Formula; Space group; System; Functional; Calculated smallest direct gap [eV]
InGa2N3; P3m1; shear strain of +6.75% between the [11-20] and [0001] directions; HSE06@PBE; 1.307